freestanding (001)-oriented monoclinic HfO$_{2}$ (P21/c) thin film with a thickness of 8 cation layers, in-plane cell optimized, areas taken as A$_{0}$ (as cut), no surface passivation by r²SCAN+rVV10 (remark: not checked against measurements) -> surface energy γ (mean of both faces) 1.9 J/m², energy with respect to the bulk monoclinic (P21/c) phase 388.7 meV per cation, magnitude of the vacuum-level step across the film 0.00 eV
α-quartz SiO2 (space group P3221), N on O's site next to Sn on Si's site, charge 0, spin 1/2, about C1 symmetry, nucleus: O with 2 Si at 1.62 Å, 2.79 Å from the atom with the most spin by r²SCAN on HSE06 geometries (remark: in a test radical the isotropic part was over 25% off the all-electron value) -> isotropic part of the ¹⁷O hyperfine tensor 0.81 MHz, A$_{dip}$(¹⁷O) (A∥ = A$_{iso}$ + 2A_dip) -1.90 MHz
O$_{2}$ interstitial in melt-quenched amorphous InGaZnO$_{4}$ (quench rate: 3 K/ps), cavity-adjacent position occupied in the 0 charge state by spin-triplet O$_{2}$, both O atoms uncoordinated by metal by DD-PBE0 (remark: a learned potential made the glass; not checked against measurements, and a related check on crystals missed; one site in one model) -> effective electron correlation energy (U) 0.28 eV
Heusler ScNi$_{2}$In, (110)-oriented single crystal, current direction [1$\bar{1}$0], completely diffuse boundary scattering at the surfaces by r²SCAN + a Boltzmann size-effect model (remark: not checked against measurements; its bulk resistivity comes from a calculation that missed its lab check) -> electrical resistivity as a 5 nm thin film at 295 K 28.2 μΩ·cm, electrical resistivity as a 10 nm thin film at 295 K 21.1 μΩ·cm, electrical resistivity as a 20 nm thin film at 295 K 17.6 μΩ·cm
OH-terminated a-WO$_{3}$ (4.1 OH/nm²) as a model for tungsten native oxide, MoCl5 adsorbed on a full inhibitor layer of butanethiol (bound by BuSH + OH* → C4H9S* + H2O; 4.1 per nm²), lateral cell area: 1.46 nm² by optB88-vdW//r²SCAN+rVV10 (remark: not checked against measurements; one patch of a glass that a learned potential made) -> molecular E$_{ads}$, negative for exothermic adsorption -0.85 eV
gas-phase reaction AlH2F → AlF + H2 by optB88-vdW//PBE0-D3(BJ) (remark: not checked against measurements) -> enthalpy of reaction at 298 K 47.2 kJ/mol
methyl-terminated OSG (SiCOH) with Me/Si ≈ 0.67 (Si$_{27}$C$_{18}$O$_{45}$H$_{54}$ cell), reaction Si-O + HCl → Si-Cl + H-O of one molecule with one Si-O bond, averaged over 3 representative bonds by r²SCAN+rVV10 (remark: barely checked against measurements; the glass is a bond-switching model; probably about 0.2 eV too low, to judge by coupled cluster on molecules) -> energy of the transition state with respect to the separated reactants (free molecule and glass) 1.26 eV, barrier to reaction from the molecule's energetically most favourable state beside the bond 1.66 eV
α-Al2O3 (space group R-3c), interstitial Cu, charge +2, spin 1/2, about Ci symmetry, nucleus: O with 4 Al at 1.84 to 2.00 Å, 4.61 Å from the atom with the most spin, mean of 4 alike by HSE06 -> isotropic part of the ¹⁷O hyperfine tensor -0.96 MHz, A$_{dip}$(¹⁷O) (A∥ = A$_{iso}$ + 2A_dip) -0.50 MHz, ¹⁷O C$_{Q}$ 2.43 MHz, EFG asymmetry (V$_{xx}$ − V$_{yy}$)/V$_{zz}$ 0.53, site spin magnetisation (Voronoi-cell integration) 0.002 electrons, spin-up minus spin-down p occupation in the atom's PAW sphere 0.002 electrons